{"compound": "HfO2", "space_group": "Pca21", "system": "C on O's site next to N on O's site, charge 0, spin 1/2, on the O site with 4 Hf at a mean 2.18 Å and the O site with 4 Hf at a mean 2.18 Å, about C1 symmetry, nucleus: Hf with 6 O at 2.02 to 2.22 Å and 1 N at 2.41 Å, 3.62 Å from the atom with the most spin", "method": "PBEsol on HSE06 geometries", "remark": "the electron may be partly the host's own", "net spin within the atom's Voronoi cell [electrons]": 0.027}
{"compound": "4H-SiC", "system": "F_i-Sc_Si, 4H polytype, charge +1, spin 1/2, on the quasi-cubic site of Si, about Cs symmetry, nucleus: Si with 4 C at 1.86 to 1.89 Å, 4.47 Å from the atom with the most spin, mean of 2 alike", "method": "PBEsol on HSE06 geometries", "net spin within the atom's Voronoi cell [electrons]": 0.011}
{"compound": "A-La2O3", "system": "H_i-Si_La, charge +1, spin 1/2, about C1 symmetry, nucleus: La with 7 O at 2.33 to 2.80 Å and 1 H at 2.79 Å, with the most spin", "method": "PBEsol on HSE06 geometries", "remark": "this charge is never the stable one; probably depends on the cell's size", "net spin within the atom's Voronoi cell [electrons]": 0.137}
{"compound": "β-Ga2O3", "system": "Si_Ga-Li_Ga, charge +1, spin 1, on the Ga site with 4 O at a mean 1.84 Å and the Ga site with 4 O at a mean 1.84 Å, about C1 symmetry, nucleus: Si with 4 O at 1.61 to 1.67 Å, part of the defect, 3.52 Å from the atom with the most spin", "method": "PBEsol on HSE06 geometries", "net spin within the atom's Voronoi cell [electrons]": 0.000}
{"compound": "zinc-blende GaAs", "space_group": "F-43m", "system": "N on As's site next to Si on Ga's site, charge 0, spin 1/2, about Cs symmetry, nucleus: Ga with 4 As at 2.45 to 2.48 Å, 6.7 Å from the atom with the most spin, mean of 2 alike", "method": "r2SCAN on HSE06 geometries", "remark": "this charge is never the stable one; probably depends on the cell's size", "net spin within the atom's Voronoi cell [electrons]": 0.012}
{"compound": "Ge-I", "system": "Fe_Ge defect, at the measured lattice, charge -2, spin 2, about D2d symmetry, nucleus: Ge with 4 Ge at 2.44 to 2.46 Å, 3.97 Å from the atom with the most spin, mean of 8 alike", "method": "hybrid DFT (HSE06)", "net spin within the atom's Voronoi cell [electrons]": 0.016, "local s-channel spin population (PAW-sphere projection) [electrons]": 0.004, "p-orbital spin population in the atom's PAW sphere [electrons]": 0.006, "d-orbital spin population in the atom's PAW sphere [electrons]": 0.001}
{"compound": "cubic Y2O3", "space_group": "Ia-3", "system": "Al on Y's site, charge +2, spin 1, on the Y site with 6 O at a mean 2.28 Å, about C2 symmetry, nucleus: Y with 6 O at 2.24 to 2.37 Å, 4.96 Å from the atom with the most spin, mean of 2 alike", "method": "hybrid DFT (HSE06)", "net spin within the atom's Voronoi cell [electrons]": 0.002, "p-orbital spin population in the atom's PAW sphere [electrons]": 0.003, "d-orbital spin population in the atom's PAW sphere [electrons]": 0.001, "f-orbital spin population in the atom's PAW sphere [electrons]": 0.001}
{"compound": "MgO", "space_group": "Fm-3m", "system": "F on O's site next to F on O's site, charge +1, spin 1/2, about D2h symmetry, nucleus: F with 4 Mg at 2.03 to 2.19 Å, part of the defect, 2.4 Å from the atom with the most spin, mean of 2 alike", "method": "r2SCAN on HSE06 geometries", "remark": "this charge is never the stable one", "net spin within the atom's Voronoi cell [electrons]": 0.095}
{"compound": "zinc-blende InP", "space_group": "F-43m", "system": "Ga_P defect, charge +3, spin 1/2, about Cs symmetry, nucleus: In with 4 P at 2.54 to 2.58 Å, 6.51 Å from the atom with the most spin, mean of 2 alike", "method": "PBEsol on HSE06 geometries", "remark": "this charge is never the stable one", "net spin within the atom's Voronoi cell [electrons]": 0.008}
{"compound": "quartz (SiO2)", "space_group": "P3_221", "system": "Sn_Si-S_O, charge +1, spin 1/2, about C1 symmetry, nucleus: Si with 3 O at 1.58 to 1.59 Å and 1 S at 2.17 Å, 2.17 Å from the atom with the most spin", "method": "r2SCAN on HSE06 geometries", "net spin within the atom's Voronoi cell [electrons]": -0.004}
{"compound": "monoclinic ZrO2", "space_group": "P21/c", "system": "Nb on Zr's site next to Sc on Zr's site, charge +1, spin 1/2, about C1 symmetry, nucleus: Nb with 7 O at 1.87 to 2.32 Å, part of the defect, 4.27 Å from the atom with the most spin", "method": "r2SCAN on HSE06 geometries", "remark": "a lower, rearranged state exists", "net spin within the atom's Voronoi cell [electrons]": -0.001}
{"compound": "diamond cubic Si", "space_group": "Fd-3m", "system": "Cu_i defect, charge 0, spin 1/2, about Td symmetry, nucleus: Si with 4 Si at 2.35 to 2.36 Å, 9.73 Å from the atom with the most spin, mean of 12 alike", "method": "DD-PBE0 on HSE06 geometries", "remark": "probably depends on the cell's size", "net spin within the atom's Voronoi cell [electrons]": 0.005}